Calculated properties

Formula  Space group  Functional  Result
orthorhombic IrLa2Mg4Rh  Amm2, no. 38  r2SCAN  elastic constant (C44) 9.0 GPa; elastic constant (C55) 32.7 GPa; elastic constant (C66) 49.9 GPa
tetragonal NiPtSc2  P4/mmm, no. 123  r2SCAN  elastic constant (C11) 199 GPa; elastic constant (C12) 88.6 GPa; elastic constant (C13) 111 GPa; elastic constant (C33) 190 GPa; elastic constant (C44) 56.5 GPa; elastic constant (C66) 37.8 GPa